compound & system & functional & remark & result \\
\hline
Si (Fd-3m) with Al on 0.463% of the Si sites (2.3×10²⁰ cm⁻³) & periodic array of neutral dopants, at the undoped r2SCAN lattice, no spin-orbit coupling & TASK on r2SCAN geometries & not checked against measurements & no. of itinerant holes per dopant atom 1 \\
Fd-3m Si_(1−x)Al_x with x = 1.85% (9.2×10²⁰ substitutional Al atoms per cm³) & periodic dopants in charge state q = 0, undoped lattice parameters from r2SCAN, w/o SOC & LAK on r2SCAN geometries & not checked against measurements & no. of itinerant holes per dopant atom 1 \\
F-43m InP with [Si_P] = 1.2×10²¹ cm⁻³ (6.25% of P sites) & neutral dopants in a periodic supercell, lattice constants fixed at the undoped r2SCAN+rVV10 values, without SOC & TASK on r2SCAN geometries & not checked against measurements & no. of itinerant holes per dopant atom 1 \\
2H-WS$_2$ (space group P63/mmc) with As replacing 2.08% of the S atoms (7.7×10²⁰ cm⁻³) & non-SOC calculation, bulk layered phase, ordered array of charge-neutral dopants, undoped lattice constants from r2SCAN+rVV10 & r2SCAN on r2SCAN+rVV10 geometries & not checked against measurements & no. of itinerant holes per dopant atom 1 \\
2H-WS$_2$ (space group P63/mmc) with V replacing 2% of the W atoms (3.7×10²⁰ cm⁻³) & non-SOC calculation, bulk layered phase, ordered array of charge-neutral dopants, undoped lattice constants from r2SCAN+rVV10 & TASK on r2SCAN+rVV10 geometries & not checked against measurements & no. of itinerant holes per dopant atom 1 \\
F-43m InP with [C_P] = 1.2×10²¹ cm⁻³ (6.25% of P sites) & neutral dopants in a periodic supercell, lattice constants fixed at the undoped r2SCAN+rVV10 values, without SOC & TASK on r2SCAN geometries & not checked against measurements & no. of itinerant holes per dopant atom 1 \\
3C-SiC (F-43m) with Al on 3.7% of the Si sites (1.8×10²¹ cm⁻³) & periodic array of neutral dopants, at the undoped r2SCAN lattice, no spin-orbit coupling & r²SCAN & not checked against measurements & no. of itinerant holes per dopant atom 1 \\
Be-substituted InP (F-43m, 3.12% Be occupancy on the In site, 6.1×10²⁰ cm⁻³) & neutral dopants in a periodic supercell, lattice constants fixed at the undoped r2SCAN+rVV10 values, without SOC & LAK on r2SCAN geometries & not checked against measurements & no. of itinerant holes per dopant atom 1 \\
Ge (Fd-3m) with In on 1.56% of the Ge sites (6.8×10²⁰ cm⁻³) & periodic array of neutral dopants, at the undoped r2SCAN lattice, no spin-orbit coupling, conduction band edge taken at L & LAK on r2SCAN geometries & not checked against measurements & no. of itinerant holes per dopant atom 1 \\
In-substituted SiGe (F-43m, 0.926% In occupancy on the Ge site, 2.2×10²⁰ cm⁻³) & ordered alloy, periodically repeated neutral dopants, lattice constants fixed at the undoped r2SCAN values, no SOC & LAK on r2SCAN geometries & not checked against measurements & no. of itinerant holes per dopant atom 1 \\
zinc-blende SiC (3C, F-43m) containing 7.6×10²⁰ Ga atoms/cm³ in place of 1.56% of the Si atoms & periodic dopants in charge state q = 0, undoped lattice parameters from r2SCAN, w/o SOC & LAK on r2SCAN geometries & not checked against measurements; one dopant per cell can't show mixed charge states & no. of itinerant holes per dopant atom 1 \\
Cd-substituted InP (F-43m, 3.7% Cd occupancy on the In site, 7.3×10²⁰ cm⁻³) & neutral dopants in a periodic supercell, lattice constants fixed at the undoped r2SCAN+rVV10 values, without SOC & HSE06 on r2SCAN geometries & not checked against measurements & no. of itinerant holes per dopant atom 1; computed bandgap of the undoped material 1.401 eV \\
Si (Fd-3m) with B on 1.56% of the Si sites (7.7×10²⁰ cm⁻³) & periodic array of neutral dopants, at the undoped r2SCAN lattice, no spin-orbit coupling & r²SCAN & not checked against measurements & no. of itinerant holes per dopant atom 1 \\
C-substituted GaAs (F-43m, 3.7% C occupancy on the As site, 8.1×10²⁰ cm⁻³) & periodic dopants in charge state q = 0, undoped lattice parameters from r2SCAN, w/o SOC & LAK on r2SCAN geometries & not checked against measurements & no. of itinerant holes per dopant atom 1 \\
2H-WS2 (P63/mmc) with P on 2.08% of the S sites (7.7×10²⁰ cm⁻³) & bulk layered crystal, periodic array of neutral dopants, at the undoped r2SCAN+rVV10 lattice, no spin-orbit coupling & r2SCAN on r2SCAN+rVV10 geometries & not checked against measurements & no. of itinerant holes per dopant atom 1 \\
diamond:B (Fd-3m host, 1.56% B occupancy of the C sites, 2.8×10²¹ dopants per cm³) & periodic dopants in charge state q = 0, undoped lattice parameters from r2SCAN, w/o SOC & LAK on r2SCAN geometries & not checked against measurements & no. of itinerant holes per dopant atom 1 \\
2H-MoTe$_2$ (space group P63/mmc) with As replacing 2.08% of the Te atoms (5.4×10²⁰ cm⁻³) & non-SOC calculation, bulk layered phase, ordered array of charge-neutral dopants, undoped lattice constants from r2SCAN+rVV10 & LAK on r2SCAN+rVV10 geometries & not checked against measurements & no. of itinerant holes per dopant atom 1 \\
GaN (P63mc) with Zn on 2.78% of the Ga sites (1.2×10²¹ cm⁻³) & periodic array of neutral dopants, at the undoped r2SCAN lattice, no spin-orbit coupling & r²SCAN & not checked against measurements; one dopant per cell can't show mixed charge states & no. of itinerant holes per dopant atom 1 \\
2H-MoS$_2$ (space group P63/mmc) with As replacing 1% of the S atoms (3.7×10²⁰ cm⁻³) & non-SOC calculation, bulk layered phase, ordered array of charge-neutral dopants, undoped lattice constants from r2SCAN+rVV10 & LAK on r2SCAN+rVV10 geometries & not checked against measurements & no. of itinerant holes per dopant atom 1 \\
B-substituted SiGe (F-43m, 1.56% B occupancy on the Ge site, 3.7×10²⁰ cm⁻³) & ordered alloy, periodically repeated neutral dopants, lattice constants fixed at the undoped r2SCAN values, no SOC & LAK on r2SCAN geometries & not checked against measurements & no. of itinerant holes per dopant atom 1 \\
Si (Fd-3m) with Al on 3.12% of the Si sites (1.5×10²¹ cm⁻³) & periodic array of neutral dopants, at the undoped r2SCAN lattice, no spin-orbit coupling & LAK on r2SCAN geometries & not checked against measurements & no. of itinerant holes per dopant atom 1 \\
GaAs (F-43m) with Ge on 3.12% of the As sites (6.9×10²⁰ cm⁻³) & periodic array of neutral dopants, at the undoped r2SCAN lattice, no spin-orbit coupling & r²SCAN & not checked against measurements & no. of itinerant holes per dopant atom 1 \\
Fd-3m Ge_(1−x)Ga_x with x = 1.85% (8.1×10²⁰ substitutional Ga atoms per cm³) & periodically doped with neutral impurities, r2SCAN cell parameters from before doping, excluding SOC, CB edge read at the L point & r²SCAN & not checked against measurements & no. of itinerant holes per dopant atom 1 \\
F-43m SiGe with [Al_Si] = 1.5×10²¹ cm⁻³ (6.25% of Si sites) & ordered alloy, periodically repeated neutral dopants, lattice constants fixed at the undoped r2SCAN values, no SOC & r²SCAN & not checked against measurements & no. of itinerant holes per dopant atom 1 \\
F-43m GaAs with [Be_Ga] = 1.4×10²¹ cm⁻³ (6.25% of Ga sites) & periodic dopants in charge state q = 0, undoped lattice parameters from r2SCAN, w/o SOC & TASK on r2SCAN geometries & not checked against measurements & no. of itinerant holes per dopant atom 1 \\
2H-MoS$_2$ (space group P63/mmc) with Ta replacing 2% of the Mo atoms (3.7×10²⁰ cm⁻³) & non-SOC calculation, bulk layered phase, ordered array of charge-neutral dopants, undoped lattice constants from r2SCAN+rVV10 & r2SCAN on r2SCAN+rVV10 geometries & not checked against measurements & no. of itinerant holes per dopant atom 1 \\
Fd-3m Si_(1−x)In_x with x = 1.56% (7.7×10²⁰ substitutional In atoms per cm³) & periodic dopants in charge state q = 0, undoped lattice parameters from r2SCAN, w/o SOC & LAK on r2SCAN geometries & not checked against measurements & no. of itinerant holes per dopant atom 1 \\
F-43m GaAs with [Si_As] = 1.4×10²¹ cm⁻³ (6.25% of As sites) & periodic dopants in charge state q = 0, undoped lattice parameters from r2SCAN, w/o SOC & HSE06 on r2SCAN geometries & not checked against measurements & no. of itinerant holes per dopant atom 1; computed bandgap of the undoped material 1.300 eV \\
Ga-substituted SiGe (F-43m, 3.12% Ga occupancy on the Si site, 7.3×10²⁰ cm⁻³) & ordered alloy, periodically repeated neutral dopants, lattice constants fixed at the undoped r2SCAN values, no SOC & r²SCAN & not checked against measurements & no. of itinerant holes per dopant atom 1 \\
InAs (F-43m) with C on 3.12% of the As sites (5.6×10²⁰ cm⁻³) & periodic array of neutral dopants, at the undoped r2SCAN+rVV10 lattice, no spin-orbit coupling & HSE06 on r2SCAN geometries & not checked against measurements & no. of itinerant holes per dopant atom 1; computed bandgap of the undoped material 0.385 eV \\
2H-phase MoTe$_2$ (P63/mmc) with 12.5% substitution of Nb for Mo (dopant density 1.6×10²¹ cm⁻³) & non-SOC calculation, bulk layered phase, ordered array of charge-neutral dopants, undoped lattice constants from r2SCAN+rVV10 & TASK on r2SCAN+rVV10 geometries & not checked against measurements & no. of itinerant holes per dopant atom 1 \\
Si-substituted InAs (F-43m, 1.56% Si occupancy on the As site, 2.8×10²⁰ cm⁻³) & neutral dopants in a periodic supercell, lattice constants fixed at the undoped r2SCAN+rVV10 values, without SOC & r²SCAN & not checked against measurements & no. of itinerant holes per dopant atom 1 \\